With DFT (r2SCAN), we obtain for scandium indium aluminum nitride (ScInAl2N4) in Cmmm, orthorhombic (remark: doubtful) an electron effective mass of 0.34 m₀. With MACE-MPA-0 (machine-learned potential), we obtain for lutetium hafnate in C2/m, monoclinic a lowest zone-centre optic mode frequency (negative when imaginary) of 67.39 cm-1. With BEEF-vdW, we obtain for barium cobalt sodium nitride (Ba2CoNaN) in P4/mmm, tetragonal an average volume per atom of 26.0 Å^3/atom. With DFT (r2SCAN), we obtain for Ba2Zn2GeSn in P-6m2 (+3% uniaxial strain along [0001]) an a-axis length of 4.538 Å, a c-axis length of 10.20 Å, a density ρ of 5.445 g cm⁻³, an average nearest-neighbor distance of 2.942 Å, a shortest Zn nearest-neighbour distance of 2.620 Å and a maximum first-shell bond length around zinc of 2.620 Å. Calculations on tantalum ruthenium silicide (TaRu5Si4) in P4/mmm, tetragonal with hybrid DFT (HSE06) yield an E_form of -0.79 eV/atom. With hybrid DFT (HSE06), we obtain for BaMg2P2O8 in P-3, trigonal (-2% (0001) biaxial strain) a calculated minimum direct band gap of 6.781 eV, a ΔE vs. the undeformed cell of 5.055 meV atom⁻¹ and a ⟨σ∥⟩ (tension positive) of -2.421 GPa. Calculations on GeRhF6 in R-3, rhombohedral with SevenNet-l3i5 (machine-learned potential) yield an E_form of -1.94 eV/atom. With r²SCANh, we obtain for C8H6N2O2Se4 in P-1, triclinic a calculated band gap of 1.30 eV.